Simulation summary

Task: estimate the r²SCAN result for Ti3VS8 in Immm (remark: doubtful: the cell and its end members may not have kept one structure).
Answer: energy of mixing from TiS2 and VS2 in the P42/mnm structure 3.084 meV/atom